Computed values

r2SCAN run on cubic MgCuP (F-43m, No. 216), (110) surface finished: surface energy = 0.8 J/m2